Calculated properties

PBEsol predicts that Mg substituting for Sn in D019 Ti3Sn (P63/mmc) (1 in 6) has a substitution energy of 1.97 eV.